fragmentation of a free Ga(O$_{2}$CH) molecule into Ga⁺ + O$_{2}$CH⁻ by inelastic electron scattering by B2GP-PLYP-D3(BJ)//ωB97X-D3(BJ) (remark: not checked against measurements) -> thermochemical reaction threshold ΔE(0 K) 7.28 eV
gas-phase ion-pair formation e⁻ + InMe(nBu) → InMe⁻ + nBu⁺ (rearranged) + e⁻ by r²SCAN-D4//ωB97X-D3(BJ) (remark: not checked against measurements) -> thermochemical reaction threshold ΔE(0 K) 7.69 eV
B(CF$_{3}$)⁻ + CF$_{3}$⁺ ion-pair channel of gas-phase B(CF$_{3}$)$_{2}$ under electron impact by r²SCAN-D4//ωB97X-D3(BJ) (remark: not checked against measurements) -> thermochemical reaction threshold ΔE(0 K) 11.28 eV
polar dissociation of an isolated CHF$_{2}$Cl molecule to CF$_{2}$Cl⁺ and H⁻ by electron impact by r²SCAN-D4//ωB97X-D3(BJ) (remark: not checked against measurements) -> thermochemical reaction threshold ΔE(0 K) 11.94 eV